Calculated properties

oxygen vacancy near the a-La₂O₃/a-SiO₂ interface (1.6 Å deep in a-SiO₂ from interface 1, bonded to 2 Si, for EF at the valence band edge of a-La₂O₃ and O₂ molecules as the reservoir) was studied in HISS (remark: one site in one model; the defect moves or rebonds away from this site; not converged with the cell's size; not checked against measurements), where its formation energy, charge state +2 equals -0.10 eV. Within r²SCAN molecular dynamics, the recoil ejection of HfF from the surface of fluorinated monoclinic HfO2(-111), with 18.3 F per nm² (kick along the outward normal to the group HfF as a whole, which has 3 Hf-O and 4 Hf-F bonds to the surface and whose Hf lies 1.78 Å below the highest atom, 1.31 nm² cell at 0 K, one trajectory after a recoil of 13.84 eV, the departing fragment being the kicked atoms with any ligands that hung on them, less any that have broken away) is found to have a height gained by the departing fragment at t = 15.17 fs of 0.55 Å, a height gained by the departing fragment at t = 31.23 fs of 1.08 Å, a height gained by the departing fragment at t = 47.73 fs of 1.58 Å, a height gained by the departing fragment at t = 64.85 fs of 2.03 Å, a height gained by the departing fragment at t = 85.85 fs of 2.50 Å and a height gained by the departing fragment at t = 112.85 fs of 3.04 Å. a single Zr adatom on the Pd(100) surface was studied in r²SCAN+rVV10 (remark: this method missed its lab check on barriers; the slab's magnetism may be an artefact), where its adatom migration barrier for hopping in the most favourable direction equals 1.256 eV and its Ea for exchange with a surface atom equals 0.549 eV. Within HSE, Zn on Hf's site near the interface of amorphous HfO2 on amorphous In3GaZn2O8 (1.7 Å into the amorphous HfO2 from interface 2, at a site bonded to 6 O) (remark: one site in one model; shallow levels aren't counted) is found to have a q(EF = E_VBM), a-In₃GaZn₂O₈ of 2 e and a thermodynamically stable charge state for EF at the a-In₃GaZn₂O₈ CBM of -2 e. Within HSE06 on r²SCAN geometries, a Ga atom (bonded to 4 O; 2.14 Å from the defect) at an O vacancy with one H 2.1 Å away (charge -1; as H on metal; the missing O was bonded to 3 Ga; the metals nearest to the vacant site are Ga at 1.5 Å, Ga at 1.6 Å, Ga at 2.1 Å, Ga at 3.2 Å and Zn at 3.3 Å) in amorphous Ga-Zn-O with Ga:Zn = 5:1 (remark: such values missed their lab check; a learned potential made the glass; metals trap two of the electrons) is found to have a nuclear quadrupole coupling constant C_Q of ⁷¹Ga of 28.4 MHz. An isolated [111] wire in vacuum, 0.63 nm in diameter, of Nb₃Al (triniobium aluminide) (Pm-3n) (Al₄Nb₁₂ per period, 16 atoms in total) was studied in PBEsol on rescaled r²SCAN geometries (remark: this method missed its lab check on elements' work functions; partly reconstructed from the ideal cut; counted from a Fermi level inside its gap), where its workfunction ϕ equals 3.68 eV. Within optB86b-vdW on r²SCAN geometries, interstitial Fe in Ta (Im-3m) (remark: not checked against measurements) is found to have an E_sol(Fe) vs. bulk Fe of 2.74 eV. The reaction N-InMe(NH2)* + NH3 → N-In(NH2)2* + CH4 (co-reactant's ligand exchange; following N-H* + InMe3 → N-InMe2* + CH4 and then N-InMe2* + NH3 → N-InMe(NH2)* + CH4; the grafted In is bonded to one N and two NH2 of the surface) on (0001) surface of β-Si₃N₄ covered with NH₂ (6.0 nm⁻²) and NH (6.0 nm⁻²) (cell area 1.50 nm²) was studied in rev-vdW-DF2//r²SCAN+rVV10 (remark: not checked against measurements), where its reactant adsorption energy (negative if bound) equals -0.38 eV, its final-state energy with the by-product desorbed, referenced to the isolated reactants equals -0.45 eV, its energy change on going from infinitely separated reactants to surface-bound products, before any desorb equals -0.61 eV and its ΔE for desorption of the volatile product equals 0.16 eV.